Computed values

At the r²SCAN level, Ba4Ta2O9 [#165] shows a modulus of elasticity in shear of 26.5 GPa, an elastic modulus (E) of 72.0 GPa, a Poisson coefficient of 0.36, a ρ of 6.76 g/cm^3, a bulk modulus of elasticity of 78.1 GPa and an A^U of 1.9.

At the r²SCAN level, Ca2LaZn2In2 [R-3m] shows a reflectivity at 450 nm of 44 %, a reflectivity at 550 nm of 51 %, a reflectivity at 633 nm of 57 % and a reflectivity at 650 nm of 58 %.

According to r2SCAN+rVV10, Y4ScSe7 [Cm] has an unscreened plasma frequency of 1.96 eV, an rms Fermi velocity ⟨v_F²⟩^(1/2) of 5.26 ×10⁵ m/s, a ρ_0λ product of 69.0 ×10⁻¹⁶ Ω m², a minimum unscreened plasma frequency of 0.79 eV, a plasma frequency along the direction where it is highest of 2.99 eV and a ρλ along the most favorable axis of 30.4 ×10⁻¹⁶ Ω m².

At the r²SCAN level, TlAgTiF6 [P3] shows a distance to the convex hull of 26 meV atom⁻¹, an atomisation energy per atom of 4.43 eV atom⁻¹, a ρ of 5.41 g/cm^3 and a formation energy per atom including spin-orbit coupling of -2.751 eV atom⁻¹.

According to r²SCAN, Gd3InS6 [#58] has a hole effective mass along b of 1.1 m₀, a hole effective mass along [001] of 2.1 m₀ and a hole effective mass along a of 2.5 m₀.

According to r2SCAN+U, ordered Hf0.5Ti0.5F3 [#166] has an average spin moment m_s per Ti site including the moments it induces of 2 Bohr magnetons.

According to r²SCAN, La3Cu2Au [#164] has a zz component of the Cu electric-field-gradient tensor in its principal axis system of 0.08 ×10²¹ V/m², a copper electric field gradient (EFG) asymmetry parameter of 0.00, an absolute value of eQV_zz/h at the copper nucleus of 0.411 MHz and a highest Cu NQR frequency of 0.205 MHz.

At the r2SCAN+rVV10 level, YScSbTe [#160] shows an imaginary part of the dielectric constant due to interband transitions at 3 eV of 9.9 and an imaginary part of the dielectric constant due to interband transitions at 5 eV of 8.0.